DFT results

AgLiCdSiSe4 in I-4; r2SCAN; theoretical density 4.792 g cm⁻³; avg. NN distance rNN 2.410 Å; a-axis length 5.791 Å; cell parameter along the c axis 11.81 Å; mean interatomic distance between selenium and its 4 nearest neighbouring atoms 2.533 Å
SrRuZnP in P4/nmm, neutral Zn vacancy, 32-atom cell; HSE06; N(E) within ~0.4 eV of EF 0.359 states/eV per atom
hexagonal C₄CrMoW₂ in P6̄2m; PBEsol+DMFT; largest long-lived d-shell local moment in the paramagnetic state 0.083 Bohr magnetons; maximum short-time (τ = 0) d-shell moment 1.862 Bohr magnetons; quasiparticle mass renormalisation 1.055
cubic CoInIrSc in F4̄3m; LDA; calculated VBM–CBM gap 0.00 eV
AlN₂Ti₃ MAX phase, neutral V_Ti defect (6-fold site), 48-atom supercell, referenced to the pure elements; HSE06 (remark: doubtful: it includes the strain energy of another functional's geometry); E_f 3.55 eV
monoclinic AlAsIn₂PSb in Pm; rev-vdW-DF2; reflectance R at λ = 589 nm 39.87 %; n(589 nm) 4.077; extinction coefficient at 589 nm 1.160; n(193 nm) 0.912; extinction coefficient at 193 nm 2.276
orthorhombic B₅Ir₃Mo₂ in Imm2; r2SCAN; a-axis length 2.884 Å; unit-cell parameter b 15.64 Å; cell parameter along the c axis 4.702 Å
D03 Fe₃Ga in Fm3̄m; r2SCAN+rVV10 (remark: doubtful: the average over energy may be far from the value at the Fermi level itself, and can even change the other way); N(E) within ~0.4 eV of EF 0.745 states/eV per atom
BaSn2O3 in C2/c, (110) surface, 15.0 Å film; HSE06; CBM depth below vacuum 3.00 eV
monoclinic ordered HfSe₁.₅Te₀.₅ in Pm; r2SCAN+D3(BJ); a-axis length 6.427 Å; unit-cell parameter b 3.806 Å; cell parameter along the c axis 6.590 Å
NiO₈Pt₃, neutral Ni_Pt defect in a sheet, calculated in a cell of 36 atoms; HISS; CBM depth below vacuum 6.70 eV
monoclinic In₃ScSe₆Y₂ in C2/m; r2SCAN+rVV10; hole effective mass (harmonic mean over directions) 0.227 m0
hexagonal AuBaMg (101̄0) in P6̄2m, thickness t = 7.0 Å; r2SCAN; avg. NN distance rNN 3.018 Å; film thickness t from the outermost nuclear positions 5.891 Å; minimum nearest-neighbour distance 2.848 Å
tetragonal Ir₅MoV₄ in P4/mmm; PBEsol; N(E) within ~0.2 eV of EF 0.964 states/eV per atom; G_VRH 142.0 GPa; Hill-averaged Young's modulus 369.4 GPa; single-crystal elastic constant C11 565.2 GPa; single-crystal elastic constant C12 114.8 GPa; single-crystal elastic constant C13 242.5 GPa
rhombohedral Ag₃GeMg₄ (112̄0) in R3̄m, thickness t = 7.0 Å; r2SCAN; avg. NN distance rNN 2.803 Å; film thickness t from the outermost nuclear positions 4.775 Å; minimum nearest-neighbour distance 2.739 Å
cubic In₇Ir₃ in Im3̄m, neutral Ir_In defect (7-fold site), calculated in a cell of 40 atoms; HSEsol; maximum spin magnetic moment on a single atom 0.677 Bohr magnetons
orthorhombic Ba₂Bi₂Zn in Cmc2₁; HSEsol; calculated VBM–CBM gap 0.24 eV
monoclinic AgAlCu (010) in P2₁/m, thickness t = 8.8 Å; vdW-DF-C09; work function Φ 4.56 eV
rhombohedral Mo₂TaTi₂ in R3̄m, neutral Mo_Ta defect, calculated in a cell of 35 atoms; BEEF-vdW; N(E) within ~0.4 eV of EF 1.136 states/eV per atom
monoclinic AsHSr in P2₁/m; HSE06; average volume per atom 22.4 A^3/atom
K2PdTe2 in C2/m, neutral K-on-Te antisite, 35-atom cell; r2SCAN; average outward breathing displacement of the defect's nearest neighbours 0.114 Å; maximum host-atom displacement 0.405 Å
tetragonal Ir₃La₂MnP₄ in P4̄m2, Ti_Mn defect, on 1 of 4 sublattice sites; r2SCAN (remark: doubtful: the result may have an error that comes from the set-up or the analysis); average bond length at the dopant site (4 nearest neighbors) 2.492 Å
tetragonal AgAlCoTi (110) in P4mm, thickness t = 8.0 Å; PBEsol; work function Φ 4.29 eV
hexagonal Cu₄LaSc (101̄0) in P6/mmm, thickness t = 7.3 Å; HSE06; N(E) within ~0.2 eV of EF 0.605 states/eV per atom
orthorhombic Ag₃AuBa₂Sn₄ in C222, K_Ba defect, on 1 of 6 sublattice sites; PBEsol; N(E) within ~0.4 eV of EF 0.465 states/eV per atom
InGa5Al2N8 in C222; DD-r2SCANH; calculated widest band gap in the vicinity of the Fermi level 3.556 eV; calculated ε(lowest unoccupied) − ε(highest occupied) 3.556 eV
cubic NiPtScSn in F4̄3m, neutral V_Sn defect, calculated in a cell of 32 atoms; BEEF-vdW; N(E) within ~0.4 eV of EF 0.592 states/eV per atom
rhombohedral PtSe₂ in R3̄m, Rh_Pt defect, on 1 of 8 sublattice sites; rVV10; energy of substitution -0.13 eV
Zr3Se4 in C2/m; HSE06 (remark: doubtful: it includes the strain energy of another functional's geometry); formation energy -1.50 eV per atom
LiNbO3-type MgO₃Ti in R3c, Bi_Ti defect, on 1 of 8 sublattice sites; TASK; total spin moment ms of the cell 1 Bohr magnetons; maximum spin magnetic moment on a single atom 0.175 Bohr magnetons
Na2CdBr2Cl2 in Cmmm; PBEsol (remark: doubtful); hole effective mass (harmonic mean over directions) 1.205 m0
orthorhombic K₂MnSe₂ in Ibam; PBEsol+DMFT (remark: not the ground state); largest long-lived d-shell local moment in the paramagnetic state 4.768 Bohr magnetons; maximum short-time (τ = 0) d-shell moment 4.792 Bohr magnetons